Computed values

Formula	Case	Method	Unit cell dimension a [Å]	Lattice parameter b [Å]	c-axis lattice parameter [Å]	Mean dopant-site bond length (CN = 2) [Å]	Change in average atomic volume [%]
alpha-B$_{3}$LaO$_{6}$	Se replacing O ($\mathrm{Se_{O}}$) (site 1 of 3), on 1 of 36 sublattice sites	HSE	10.28	8.195	6.779	2.012	4.403